Simulation summary

With LC-ωPBE, we obtain for GaAlBAs3 in P3m1 (-1.5% biaxial strain in the (0001) plane) a theoretical smallest valence-to-conduction band gap at the same k-point of 6.037 eV.
Calculations on ordered Mg0.5Cd0.5S in R3m with DFT (LDA) yield a theoretical smallest valence-to-conduction band gap at the same k-point of 1.813 eV.
Calculations on SrB2SiS6 in P1 with GW (G0W0 from HSE06) yield a theoretical smallest valence-to-conduction band gap at the same k-point of 4.474 eV.
Calculations on AsGaIn2Sb2 in P-4m2 (pressurized to 8 GPa) with DFT (r2SCAN) yield a theoretical smallest valence-to-conduction band gap at the same k-point of 0.451 eV.
With hybrid DFT (HSE06), we obtain for BeCu2S4Si in I-42m a theoretical smallest valence-to-conduction band gap at the same k-point of 2.862 eV.
Calculations on O6Os2Sr in P-31m with hybrid DFT (HSE06) yield a theoretical smallest valence-to-conduction band gap at the same k-point of 0.373 eV.
With hybrid DFT (HSE06), we obtain for ordered Cs1.5Rb0.5Te in P-4m2 ((001) biaxial strain, ε = -0.75%) a theoretical smallest valence-to-conduction band gap at the same k-point of 2.582 eV, an energy relative to the unstrained structure of 0.401 meV atom⁻¹ and an avg. in-plane stress (+ = tension) of -0.148 GPa.
Calculations on AlGaS6Zn3 in R3m with HISS yield a theoretical smallest valence-to-conduction band gap at the same k-point of 0.843 eV.
Calculations on AlAsInP in Pmm2 ((010) in-plane biaxial strain of -3.6%, no out-of-plane cell relaxation) with r²SCANh yield a theoretical smallest valence-to-conduction band gap at the same k-point of 2.001 eV.
As measured, As2S3 (phase not stated) has a smallest direct gap of 2.9 eV (single crystal, 10 K, strong direct-transition edge, optical absorption). Calculations on As2S3 in Pnma with DFT (LDA) yield a theoretical smallest valence-to-conduction band gap at the same k-point of 1.005 eV.
When LuO4P (I41/amd) at ambient pressure is measured, the band gap is 8.27 eV (approximate value). Calculations on xenotime-type LuO4P (pressurized to 16 GPa) with DFT (r2SCAN) yield a theoretical smallest valence-to-conduction band gap at the same k-point of 7.563 eV.
Calculations on ScInN2 in Pmmn with hybrid DFT (HSE06) yield a theoretical smallest valence-to-conduction band gap at the same k-point of 3.131 eV.